DFT results

We ran HISS on an N vacancy near the interface of Si3N4 on GaN(1-100) (1.6 Å into the GaN from interface 2, at a site bonded to 4 Ga) (remark: one site in one model; a metastable level in HSE06; not converged with the cell's size; the same calculation in HSE06 missed its lab check) and found that its transition level above valence band of GaN (+3/+2) is 1.24 eV. We ran r²SCAN on interstitial O near the interface of SiO2 on GaN(1-100) (0.7 Å into the amorphous SiO2 from interface 1, bonded to 2 Ga + 1 Si at charge +2, bonded to 1 Ga + 1 Si at charge -2) (remark: one site in one model; a metastable level in HSE06; the same calculation in HSE06 missed its lab check) and found that its transition level above valence band of GaN (0/-1) is 2.22 eV.